{"formula": "scandium yttrium nitride Sc2YN3", "sg": "No. 164", "case": "(10-10) facet, 5.6 Å film", "xc": "PBEsol", "density of states within about 0.2 eV of the Fermi level [states/eV per atom]": 0.458}
{"formula": "yttrium scandium indium nitride YScInN3", "sg": "No. 65", "case": "neutral vacancy on the yttrium sublattice (site 2 of 2), 24-atom cell", "xc": "PBE", "calculated gap between filled and empty levels [eV]": 0.000}
{"formula": "sodium aurate", "sg": "No. 12", "case": "(100) facet, 8.9 Å film", "xc": "PBE+D4", "electron affinity [eV]": 4.68}
{"formula": "Ge2SnTe3", "sg": "No. 8", "case": "neutral vacancy on the tellurium sublattice (site 3 of 3), 24-atom cell, from the pure elements", "xc": "LDA", "formation energy [eV]": 2.21}